Simulation summary

orthorhombic Cl1 Cu1 Se2 Si1 (Pmn21, No. 31) by r2SCAN+D4 -> ΔHf -0.64 eV per atom
rhombohedral Lu1 Mg2 O6 Sb1 (R3, No. 146) by HSE06 -> ΔHf -2.57 eV per atom
cubic Ru1 S1 Se1 (P213, No. 198) by r2SCAN -> ΔHf -0.59 eV per atom
1T-SiTe2 (P-3m1) by r2SCAN -> ΔHf 0.05 eV per atom
perovskite YTiO3 (Pnma, No. 62) by r2SCAN+U -> ΔHf -3.60 eV per atom
hexagonal C1 Cd1 Zr2 (P63/mmc, No. 194) by r2SCAN -> ΔHf -0.63 eV per atom
triclinic Cu1 In3 Pb2 S7 (P1, No. 1), NM calculation by r2SCAN -> ΔHf -0.64 eV per atom
hexagonal B1 Be1 Hf1 (P-6m2, No. 187) by r2SCAN -> ΔHf -0.66 eV per atom
HfRhGe (Pnma) by r2SCAN -> ΔHf -0.94 eV per atom
tetragonal Ba2 Ga5 In3 (P-4m2, No. 115) by r2SCAN -> ΔHf -0.50 eV per atom
ZrNiSb (P63mc) by r2SCAN -> ΔHf -0.66 eV per atom
rhombohedral Cs1 F3 N1 V1 (R3m, No. 160) by r2SCAN -> ΔHf -2.33 eV per atom